When Mg2Ga2S2Se3 (space group P-3m1) is calculated with rVV10, the hole mass (harmonic mean over directions) is 0.419 m_e, the shear modulus (Hill average) is 21.91 GPa, the Young's modulus (Hill average) is 55.82 GPa, the elastic constant C11 is 93.73 GPa and the elastic constant C12 is 33.42 GPa.
When a (11-20) slab of ordered Sn0.5Ge1.5C (space group P3m1) (7.2 Å film) is calculated with DFT-PBEsol, the work function is 4.66 eV.
When Cd3Zn4SSe6 (space group Cm) is calculated with r2SCAN+D4, the calculated widest gap near the Fermi level is 1.418 eV and the calculated gap between filled and empty levels is 1.418 eV.
We ran PET-OMAD-S (machine-learned potential) on KLi2AsBr6 (space group R-3) and found that its shear modulus (Hill average) is 7.20 GPa, its Young's modulus (Hill average) is 18.24 GPa, its elastic constant C11 is 31.92 GPa, its elastic constant C12 is 9.80 GPa, its elastic constant C13 is 5.70 GPa and its elastic constant C33 is 17.42 GPa.
When substitutional iridium on the silicon site in β-Si3N4 (1 in 18) is calculated with hybrid DFT (HSE06), the lattice constant a is 7.576 Å, the lattice constant c is 2.918 Å, the mean distance from the doped site to its 4 nearest neighbours is 1.959 Å and the change in volume per atom is 1.340 %.
When ordered RuSi0.125Ge0.875 (space group R3) is calculated with PBE0, the calculated band gap is 1.26 eV.
We ran MACE-MPA-0 (machine-learned potential) on a (10-11) slab of Sn3As2S6 (space group P-3) (4.4 Å film) and found that its surface energy is 0.13 J/m2.
When TaTi2Fe3As3 (space group Amm2) is calculated with DFT (LDA), the density of states within about 0.4 eV of the Fermi level is 0.853 states/eV per atom.
When Ce2YCd9 (space group Immm) is calculated with SCAN+rVV10, the calculated band gap is 0.00 eV.
We ran hybrid DFT (HSE06) on Ca2MgTe3 (space group Immm) and found that its calculated band gap is 2.46 eV.
When Ba2Au2Sn (space group Immm) is calculated with r2SCAN+D3(BJ), the density of states within about 0.2 eV of the Fermi level is 0.279 states/eV per atom.
We ran DFT (r2SCAN) on FeCoPt2 (space group Cm) and found that its density of states within about 0.2 eV of the Fermi level is 0.680 states/eV per atom, its mean Fermi velocity is 3.973 10⁵ m/s, its spin polarisation near the Fermi level is -60.82 % and its largest spin moment on one atom is 3.193 μB.
We ran DFT-PBEsol on the (101) surface of Sc3Ru2Ga (space group P4/mmm) (12.2 Å film) and found that its density of states within about 0.2 eV of the Fermi level is 0.612 states/eV per atom.
When a (001) slab of Sc3Ag2Ga4 (space group C2/m) (14.5 Å film) is calculated with DFT-PBEsol, the density of states within about 0.2 eV of the Fermi level is 0.604 states/eV per atom.
When the (101) surface of CrIr (space group P4/mmm) (6.4 Å film) is calculated with vdW-DF (remark: doubtful), the calculated band gap is 0.00 eV.
We ran vdW-DF3-opt1 on the (100) surface of K2HgGeSe4 (space group I-42m) (11.9 Å film) and found that its ionization energy is 5.57 eV.
We ran r2SCAN0 on CrOF3 (space group P41) and found that its calculated widest gap near the Fermi level is 5.196 eV, its calculated gap between filled and empty levels is 5.196 eV and its largest spin moment on one atom is 1.172 μB.
We ran DFT-PBEsol on a (100)-oriented film of Au3InGaSb (about 8 Å thick (on the ordered crystal's own axes), with Al for the outermost In) and found that its density of states within about 0.2 eV of the Fermi level is 0.368 states/eV per atom.
We ran HSEsol on Lu substituting for Sc in Sc2Mn3Al (space group R-3m) (1 in 8) and found that its density of states within about 0.4 eV of the Fermi level is 0.528 states/eV per atom.
When substitutional indium on the zinc site (9-fold site) in Pt2Zn3Sn2 (space group P63/mmc) (1 in 18) is calculated with DFT (r2SCAN), the substitution energy is 0.46 eV.
When NiAgCu4Al2 (space group R3m) is calculated with DFT-PBEsol, the density of states within about 0.4 eV of the Fermi level is 0.301 states/eV per atom.
When WTiSiC3 (space group P3m1) is calculated with mBEEF, the density of states within about 0.2 eV of the Fermi level is 0.358 states/eV per atom.
We ran PET-OMAD-S+D3(BJ) (machine-learned potential) on Ag2SnS2Te (space group Cmc21) and found that its volume is 25.3 Å³/atom.
When a (11-20) slab of hexagonal Ni3N (9.1 Å film) is calculated with r2SCAN+rVV10 (remark: doubtful: it includes the strain energy of another functional's geometry), the surface energy is 2.36 J/m2.
We ran SG4 on Ti6ZnBi (space group Pm-3) and found that its density of states within about 0.4 eV of the Fermi level is 1.421 states/eV per atom.
When Ti4Si2CdSb5 (space group Cm) (far pair) is calculated with TM, the density of states within about 0.4 eV of the Fermi level is 0.580 states/eV per atom.
We ran SevenNet-l3i5 (machine-learned potential) on Ni2AlB2 (space group P2/m) and found that its volume is 9.5 Å³/atom.
When the (010) surface of Pt3Ni2Al (space group Cmmm) (11.6 Å film) is calculated with DFT (r2SCAN), the density of states within about 0.2 eV of the Fermi level is 0.731 states/eV per atom, the spin polarisation near the Fermi level is -61.78 % and the largest spin moment on one atom is 1.190 μB.
We ran DFT (r2SCAN) on a (001) slab of Nb2VC2 (space group C2/m) (11.0 Å film) and found that its surface energy is 2.74 J/m2.
When substitutional tellurium on the selenium site in Cs2NbSeCl5 (space group I4mm) (1 in 4) is calculated with hybrid DFT (HSE06) (remark: doubtful: it includes the strain energy of another functional's geometry), the substitution energy is 0.89 eV.
We ran DFT (r2SCAN) on Sr2NiPt3Ge4 (space group P-4m2) and found that its lattice constant a is 4.359 Å, its lattice constant c is 10.10 Å, its density is 9.602 g/cm³, its mean distance to the nearest neighbour is 2.675 Å and its mean distance from Ge to its 4 nearest neighbours is 2.512 Å.
When BaSrBiF2 (space group I4mm) is calculated with DFT-PBEsol, the energy of formation is -2.72 eV/atom.